DFT results

According to r2SCAN, SnRuBa2O6 (space group No. 123) has a N(E) within ~0.2 eV of E_F of 0.197 states/eV per atom.

At the r2SCAN level, ZnCu3Sc2 (space group No. 164) (on the lattice of Sc2Ir3Zn) shows a N(E) within ~0.2 eV of E_F of 0.581 states/eV per atom, a free-carrier plasma energy averaged over all directions of 4.831 eV, a bare in-plane plasma frequency ω_p,ab of 4.573 eV, a c-axis Drude plasma frequency of 5.309 eV, a mean ρ_0 × λ over crystal directions of 10.12 10⁻¹⁶ Ω m² and a ρ_0λ within the basal plane of 10.76 10⁻¹⁶ Ω m².

At the AM05 level, Ru2AgCu3 (space group Amm2) shows a N(E) within ~0.2 eV of E_F of 1.231 states/eV per atom.

According to LDA, LuRhPtAu (space group Pmmm) (on the lattice of ScRhPtAu) has a N(E) within ~0.2 eV of E_F of 0.761 states/eV per atom and an average v_F of 3.409 10⁵ m/s.

At the PBEsol+U level, corundum-type V2O3 (space group R-3c) shows a N(E) within ~0.2 eV of E_F of 0.061 states/eV per atom, a spin polarization near E_F of 100 % and a largest atomic spin magnetic moment of 1.928 μB. When it is measured, the ordered moment is 1.2 μB (for V).

According to HSE06, AgPt2Mo (space group No. 123) has a N(E) within ~0.2 eV of E_F of 0.411 states/eV per atom and an average v_F of 6.594 10⁵ m/s.

According to PBEsol, In2Ni4Co2BC (space group No. 139) has a N(E) within ~0.2 eV of E_F of 0.685 states/eV per atom, a spin polarization near E_F of -3.25 %, a Voigt–Reuss–Hill shear modulus of 72.89 GPa, a Young's modulus (Voigt–Reuss–Hill average) of 195.3 GPa, a C11 of 288.3 GPa and a C12 of 200.7 GPa.

At the MS-B86bl level, PtRu3 (space group No. 221) (on the lattice of Fe3Pt) shows a N(E) within ~0.2 eV of E_F of 0.840 states/eV per atom and an average v_F of 6.928 10⁵ m/s.

At the HSE06 level, Zn4ScLa (space group No. 191) shows a N(E) within ~0.2 eV of E_F of 0.569 states/eV per atom, a Voigt–Reuss–Hill shear modulus of 44.56 GPa, a Young's modulus (Voigt–Reuss–Hill average) of 109.7 GPa, a C11 of 150.6 GPa, a C12 of 36.59 GPa and a C13 of 30.48 GPa.

According to TASK, IrW2Ti (space group No. 131) (on the lattice of TiV2Ir) has a N(E) within ~0.2 eV of E_F of 0.789 states/eV per atom.

At the r2SCAN+SOC level, Ba2TiMnSe6 (space group P-3m1) (+2.25% biaxial strain in the (0001) plane) (remark: not the ground state) shows a N(E) within ~0.2 eV of E_F of 0.213 states/eV per atom, a largest atomic spin magnetic moment of 3.277 μB and a largest orbital moment magnitude on any atom of 0.028 μB.

At the LAK level, Ru2LaSrGe2 (space group No. 99) shows a N(E) within ~0.2 eV of E_F of 0.675 states/eV per atom.

At the PBEsol level, Mo5Ti3 (space group No. 115) shows a N(E) within ~0.2 eV of E_F of 1.163 states/eV per atom, a Voigt–Reuss–Hill shear modulus of 53.62 GPa, a Young's modulus (Voigt–Reuss–Hill average) of 148.2 GPa, a C11 of 285.7 GPa, a C12 of 196.0 GPa and a C13 of 151.9 GPa.

At the PBEsol+SOC level, AlGa2Zr (space group No. 119) shows a N(E) within ~0.2 eV of E_F of 0.290 states/eV per atom and an average v_F of 7.044 10⁵ m/s.

At the PBEsol level, CdNbPd2 (space group P4/mmm) shows a N(E) within ~0.2 eV of E_F of 0.490 states/eV per atom, an average v_F of 5.409 10⁵ m/s, a Voigt–Reuss–Hill shear modulus of 67.86 GPa, a Young's modulus (Voigt–Reuss–Hill average) of 179.5 GPa, a C11 of 286.5 GPa and a C12 of 88.68 GPa.

At the PBEsol level, Al2Pt2Rh (space group No. 164) shows a N(E) within ~0.2 eV of E_F of 0.218 states/eV per atom, a Voigt–Reuss–Hill shear modulus of 79.29 GPa, a Young's modulus (Voigt–Reuss–Hill average) of 208.8 GPa, a C11 of 299.0 GPa, a C12 of 141.2 GPa and a C13 of 127.8 GPa.